Computed values

[r²SCAN] monoclinic hafnium(IV) oxide (P2_1/c, No. 14), O_i center, net spin 1 μB at charge +1 and 0 μB at charge 0 (remark: one vibration describes it poorly; the host also self-traps holes; from an extrapolated curve; such barriers missed their lab check, and real ones can be far lower): ΔE_b for hole capture, q = 0 (classical, from potential energy curves along the configuration coordinate) = 0.20 eV, Marcus barrier for hole capture in charge state 0 = 0.19 eV
[DD-r2SCAN] 4H-carborundum, Pd_Si center, on the hexagonal site of Si, net spin 3 μB at charge -1 and 2 μB at charge -2 (remark: from an extrapolated curve; such barriers missed their lab check, and real ones can be far lower): classical activation energy for electron capture at charge -1, from the CC diagram = 0.24 eV
[DD-r2SCAN] elemental silicon (Si), Tc_i center, net spin 1 μB at charge 0 and 2 μB at charge -1 (remark: such barriers missed their lab check, and real ones can be far lower): classical activation energy for electron capture at charge 0, from the CC diagram = 1.36 eV, Marcus electron-capture barrier, q = 0 = 0.95 eV
[DD-r2SCAN] β-trisilicon tetranitride, N_Si center, net spin 1 μB at charge +2 and 0 μB at charge +1 (remark: a lower electronic state was found; one vibration describes it poorly; such barriers missed their lab check, and real ones can be far lower): ΔE_b for hole capture, q = +1 (classical, from potential energy curves along the configuration coordinate) = 0.38 eV
[HSE] InGaZnO4 (P2/m), interstitial H next to interstitial O, with its cations ordered, net spin 1 μB at charge +2 and 0 μB at charge +1, in a metastable form at charge +1 (remark: the pair isn't bound at some charges; one vibration describes it poorly; such barriers missed their lab check, and real ones can be far lower): classical activation energy for electron capture at charge +2, from the CC diagram = 0.39 eV, ΔE_b for hole capture, q = +1 (classical, from potential energy curves along the configuration coordinate) = 0.28 eV
[HISS] alpha-quartz SiO2 (P3221), Ir on Si's site, net spin 1 μB at charge -2 and 2 μB at charge -3, in a metastable form at charge -2 (remark: a lower electronic state was found; the spin is unsure; an unsure charge correction; such barriers missed their lab check, and real ones can be far lower): classical activation energy for electron capture at charge -2, from the CC diagram = 0.00 eV, Marcus electron-capture barrier, q = -2 = 0.00 eV
[HISS] β-gallium sesquioxide, V_O-V_O complex, on the O site with 3 Ga neighbours at a mean 1.91 Å and the O site with 4 Ga neighbours at a mean 2.01 Å, net spin 1 μB at charge +3 and 0 μB at charge +2, in a metastable form at charge +2 (remark: one charge is never the lowest (negative U); the pair isn't bound at some charges; the host also self-traps holes; such barriers missed their lab check, and real ones can be far lower): ΔE_b for hole capture, q = +2 (classical, from potential energy curves along the configuration coordinate) = 0.24 eV, Marcus barrier for hole capture in charge state +2 = 0.14 eV